Computed values

formula, system, theory, remark, PE gain (t = 14.26 fs) [eV], PE gain (t = 26.52 fs) [eV], PE gain (t = 42.92 fs) [eV], PE gain (t = 66.58 fs) [eV], PE gain (t = 95.23 fs) [eV], PE gain (t = 133.89 fs) [eV]
amorphous HfO2 (6.7 OH per nm²) after substitution of F for OH at 6.7 per nm², "recoil ejection of HfF from the surface, outward normal recoil of the entire HfF group, E = 16.91 eV (2 Hf-O + 3 Hf-F bonds to the substrate, Hf depth 1.90 Å from the topmost atom), 1.19 nm² lateral cell, 0 K, 1 trajectory", r²SCAN molecular dynamics, a learned potential made the glass, 1.74, 4.01, 6.51, 9.01, 11.09, 11.53